compound & space group & functional & resistivity times mean free path, ρλ (in the basal plane) [10⁻¹⁶ Ω m²] & resistivity times mean free path, ρλ (along c) [10⁻¹⁶ Ω m²] \\
\hline
trigonal iridium ditelluride (IrTe$_{2}$) & P$\bar{3}$m1, no. 164 & rev-vdW-DF2 & 11.08 & 19.61 \\
alpha-Ti & P63/mmc & PBEsol & 12.35 & 9.878 \\